{"compound": "Rh(111) surface under thermal ALD of Rh with RhF6, HI and H2 supplied in turn", "system": "doses: 10 Pa for 2 s then 100 Pa for 10 s then 100 Pa for 10 s, with 5 s purges", "method": "a mean-field microkinetic model on RPBE//rev-vdW-DF2 (worse than guessing on published processes)", "remark": "this model missed its lab check; saturation is unsure, as dense layers rebuild the surface; etching; that may be false, as this functional puts deposition too far uphill; etching may be this functional's error", "net areal density of Rh atoms added per cycle at 400 °C [atoms/nm²]": -1.3}
{"compound": "thermal ALD of RhSi on Si-terminated MnP-type RhSi(011) (axes b < a < c) from Rh(Me-amd)(CO)2, then Si2H6", "system": "doses: 10 Pa for 2 s then 100 Pa for 10 s, with 5 s purges, Me-amd: N,N'-dimethylacetamidinate", "method": "a mean-field microkinetic model on rev-vdW-DF2 (worse than guessing on published processes)", "remark": "this model missed its lab check; growth from the precursor alone may be false; the precursor already loosens a ligand as it lands; the model has no sink for the precursor's carbon, so any that stays limits growth; no growth of RhSi, with solid C favoured; that may be false, as this functional puts deposition too far uphill", "net areal density of Rh atoms added per cycle at 100 °C [atoms/nm²]": 0.00, "net areal density of Si atoms added per cycle at 100 °C [atoms/nm²]": 0.00}